First-principles data

Calculations on PdVSi2 (space group #26) with SCAN yield a N(E) within ~0.2 eV of E_F of 0.596 states/eV per atom.
Calculations on Zr3W3Bi2 (space group #155) with r²SCAN yield a N(E) within ~0.2 eV of E_F of 0.433 states/eV per atom.